Simulation summary

Within GGA-PBEsol, the V$_\text{Hf}$ (q = 0) defect in ordered Hf$_{0.5}$Ti$_{0.5}$O$_{2}$ in P2$_{1}$ (supercell size: 24 atoms) is found to have a total spin moment m$_{s}$ of the cell of 4 μ_B.

The Bi$_\text{Se}$ defect (site 2 of 2) in ε-InSe (1/16 substitution) was studied in rVV10 (remark: doubtful), where its total spin moment m$_{s}$ of the cell equals 0.001 μ_B and its largest on-site spin moment equals 0.000 μ_B.

The V$_\text{Sc}$ (q = 0) defect (site 1 of 3) in B-type O$_{3}$Sc$_{2}$ (supercell size: 30 atoms) was studied in r²SCAN, where its total spin moment m$_{s}$ of the cell equals 3 μ_B and its largest on-site spin moment equals 0.727 μ_B.

The V$_\text{As}$ (q = 0) defect (site 1 of 2) in Al$_{4}$As$_{2}$PSb in P3m1 (supercell size: 32 atoms) was studied in TPSS (remark: doubtful), where its total spin moment m$_{s}$ of the cell equals 0.278 μ_B and its largest on-site spin moment equals 0.015 μ_B.

Within GGA-PBE, the Sb$_\text{S}$ defect in LiS$_{2}$Sc in R-3m (1/14 substitution) is found to have a total spin moment m$_{s}$ of the cell of 0.932 μ_B and a largest on-site spin moment of 0.235 μ_B.

The H$_\text{i}$ (q = 0) defect in F$_{3}$FeNa in Cmcm (supercell size: 30 atoms) was studied in r²SCAN+rVV10 (remark: doubtful: the cell isn't fully relaxed), where its total spin moment m$_{s}$ of the cell equals 23 μ_B and its largest on-site spin moment equals 3.405 μ_B.

P substituting for Te in a sheet of PtTe2 (7.14% P) was studied in r²SCAN, where its total spin moment m$_{s}$ of the cell equals 1 μ_B and its largest on-site spin moment equals 0.199 μ_B.

The V$_\text{Hf}$ (q = 0) defect in HfO$_{4}$Si in F-43m (supercell size: 24 atoms) was studied in DFT-LDA, where its total spin moment m$_{s}$ of the cell equals 4 μ_B and its largest on-site spin moment equals 0.643 μ_B.

Within PBE+D3, the Ag$_\text{Si}$ defect (site 1 of 2) in ordered Ge$_{0.25}$Si$_{0.75}$O$_{2}$ in Immm (1/9 substitution) (remark: doubtful) is found to have a total spin moment m$_{s}$ of the cell of 0.333 μ_B and a largest on-site spin moment of 0.124 μ_B.

Within GGA-PBE, a neutral Al vacancy (site 2 of 3) in LuAl3O6 in R3 (40-atom cell) is found to have a total spin moment m$_{s}$ of the cell of 3.001 μ_B and a largest on-site spin moment of 0.310 μ_B.

Within r²SCAN+rVV10, the V$_\text{Li}$ (q = 0) defect in monoclinic BLiO$_{2}$ (supercell size: 32 atoms) is found to have a total spin moment m$_{s}$ of the cell of 1 μ_B and a largest on-site spin moment of 0.309 μ_B.

A neutral K vacancy in K2SnO3 in Pnma (24-atom cell) was studied in DFT-LDA, where its total spin moment m$_{s}$ of the cell equals 1 μ_B and its largest on-site spin moment equals 0.313 μ_B.

Within GGA-PBE, the Mg$_\text{Ag}$ defect in AgCl$_{2}$Li in R3m (25% Mg doping) (remark: doubtful: the moment doesn't fit the electron count, so bands are partly filled on this k-mesh) is found to have a total spin moment m$_{s}$ of the cell of 0.522 μ_B and a largest on-site spin moment of 0.105 μ_B.

The Se$_\text{Br}$ defect (3-fold site) in Br$_{2}$CdP$_{2}$Y$_{2}$ in R3m (12.5% Se doping) was studied in GGA-PBEsol (remark: doubtful: the moment doesn't fit the electron count, so bands are partly filled on this k-mesh), where its total spin moment m$_{s}$ of the cell equals 0.744 μ_B and its largest on-site spin moment equals 0.170 μ_B.

The V$_\text{N}$ (q = 0) defect (site 2 of 6) in Al$_{4}$GaInN$_{6}$ in P3m1 (supercell size: 36 atoms) was studied in GGA-PBEsol (remark: doubtful), where its total spin moment m$_{s}$ of the cell equals 0.440 μ_B and its largest on-site spin moment equals 0.027 μ_B.

Zn substituting for Ga in InGaN2 in P3m1 (1 in 9) was studied in AM05 (remark: doubtful), where its total spin moment m$_{s}$ of the cell equals 0.000 μ_B and its largest on-site spin moment equals 0.000 μ_B.

C substituting for Ga in GaS in R-3m (7.14% C) was studied in DFT-LDA (remark: doubtful: the moment doesn't fit the electron count, so bands are partly filled on this k-mesh), where its total spin moment m$_{s}$ of the cell equals 0.851 μ_B and its largest on-site spin moment equals 0.099 μ_B.

Hg substituting for Ga in CrGaS2Br2 in Pmm2 (25% Hg) was studied in DFT-LDA, where its total spin moment m$_{s}$ of the cell equals 11 μ_B and its largest on-site spin moment equals 3.075 μ_B.

Within GGA-PBEsol, the V$_\text{Al}$ (q = 0) defect (site 4 of 4) in Al$_{2}$GaN$_{3}$ in Cm (supercell size: 36 atoms) is found to have a total spin moment m$_{s}$ of the cell of 3.001 μ_B and a largest on-site spin moment of 0.434 μ_B.

Within GGA-PBE, a neutral N vacancy in AgNO3 in R3c (40-atom cell) (remark: doubtful) is found to have a total spin moment m$_{s}$ of the cell of 1 μ_B.

A neutral Mo vacancy (next to 6 S) in MoWS3Se in P3m1 (36-atom cell) was studied in vdW-DF-cx (remark: doubtful: the moment doesn't fit the electron count, so bands are partly filled on this k-mesh), where its total spin moment m$_{s}$ of the cell equals 1.36 μ_B and its largest on-site spin moment equals 0.201 μ_B.

Within revPBE, the V$_\text{O}$ (q = 0) defect in rutile O$_{2}$Ti in P4$_{2}$/mnm (supercell size: 24 atoms) (remark: doubtful: the moment doesn't fit the electron count, so bands are partly filled on this k-mesh) is found to have a total spin moment m$_{s}$ of the cell of 1.633 μ_B and a largest on-site spin moment of 0.267 μ_B.

Se substituting for Cl (site 4 of 4) in HfTiCl8 in P2 (1 in 24) was studied in optB88-vdW, where its total spin moment m$_{s}$ of the cell equals 1 μ_B and its largest on-site spin moment equals 0.775 μ_B.

Within r²SCAN, the V$_\text{Hf}$ (q = 0) defect (site 2 of 2) in ordered Hf$_{0.75}$Zr$_{0.25}$O$_{2}$ in P-4m2 (supercell size: 48 atoms) is found to have a total spin moment m$_{s}$ of the cell of 4 μ_B and a largest on-site spin moment of 0.685 μ_B.

Within r²SCAN, the Ga$_\text{Mg}$ defect (site 2 of 3) in Cd$_{3}$Mg$_{3}$SeTe$_{5}$ in P3m1 (1/9 substitution) (remark: doubtful) is found to have a total spin moment m$_{s}$ of the cell of 0.333 μ_B and a largest on-site spin moment of 0.084 μ_B.

Within GGA-PBEsol, the Cu$_\text{Ta}$ (q = 0) defect in sulvanite-type Cu$_{3}$Se$_{4}$Ta (supercell size: 32 atoms) (remark: doubtful: the moment doesn't fit the electron count, so bands are partly filled on this k-mesh) is found to have a total spin moment m$_{s}$ of the cell of 1.322 μ_B and a largest on-site spin moment of 0.150 μ_B.

Within GGA-PBE, the C$_\text{N}$ defect in wurtzite InN (25% C doping) (remark: doubtful) is found to have a total spin moment m$_{s}$ of the cell of 0.327 μ_B and a largest on-site spin moment of 0.143 μ_B.

Within GGA-PBE, the Ta$_\text{W}$ defect in Li$_{2}$O$_{6}$TiW in R3 (1/4 substitution) (remark: doubtful) is found to have a total spin moment m$_{s}$ of the cell of 0.004 μ_B and a largest on-site spin moment of 0.000 μ_B.

The V$_\text{Hg}$ (q = 0) defect in HgK$_{4}$P$_{2}$ in R-3m (supercell size: 28 atoms) was studied in PBE+D3(BJ), where its total spin moment m$_{s}$ of the cell equals 2 μ_B and its largest on-site spin moment equals 0.690 μ_B.

The Cs$_\text{i}$ (q = 0) defect in AgBr$_{6}$Cs$_{2}$Y in Fm-3m (supercell size: 30 atoms) was studied in GGA-PBEsol (remark: doubtful), where its total spin moment m$_{s}$ of the cell equals 0.925 μ_B.

Within GGA-PBE, the Se$_\text{W}$ (q = 0) defect (site 3 of 4) in ordered WS$_{0.75}$Se$_{1.25}$ in P3m1 (supercell size: 36 atoms) is found to have a total spin moment m$_{s}$ of the cell of 0.000 μ_B and a largest on-site spin moment of 0.000 μ_B.

Within optB86b-vdW, the P$_\text{Se}$ defect in HfS$_{5}$SeSn$_{2}$ in P3m1 (1/4 substitution) (remark: doubtful: the moment doesn't fit the electron count, so bands are partly filled on this k-mesh) is found to have a total spin moment m$_{s}$ of the cell of 0.778 μ_B and a largest on-site spin moment of 0.154 μ_B.